Simulation summary

a collision-limit estimate on ωB97M-V//PBE0-D3(BJ) predicts that the gas-phase reaction Co(dmap)2 → Co(dmap) + dmap (dmap: 1-dimethylamino-2-propoxo) (remark: not checked against measurements) has an upper-bound log10 k(p→∞) at 200 °C, with k in s⁻¹ of -30.0, an upper-bound log10 k(p→∞) at 300 °C, with k in s⁻¹ of -20.8 and an upper-bound log10 k(p→∞) at 400 °C, with k in s⁻¹ of -14.4.